At the r²SCAN level, Zn on Sn's site in rutile SnO2 [P42/mnm] (charge -2) shows a distance of the zinc atom from its nominal lattice position of 0.00 Å.